* tetragonal intermetallic CoNiCu4 (P4/mmm): HSE (remark: doubtful) E_f 0.04 eV per atom